Computed values

Formula, Symmetry, Method, Remark, Result
vanadium tungsten molybdenum selenide VWMoSe6, No. 156, HSE, -, magnetic moment 0.11 μB/atom
DyCo3B2, P6/mmm, OFR2, doubtful, density of states within about 0.2 eV of the Fermi level 0.606 states/eV per atom